Calculated properties

SrIr2O7 [Imma] by r2SCAN => shear modulus 62 GPa, Young's modulus 158 GPa
Cu4Au3 [Immm] by r2SCAN => shear modulus 39 GPa, Young's modulus 108 GPa
KBiSe2 [R-3m] by r2SCAN+rVV10 => shear modulus 23 GPa, Young's modulus 57 GPa
Nb5MoInSn [Pmm2] by r2SCAN => shear modulus 40 GPa, Young's modulus 110 GPa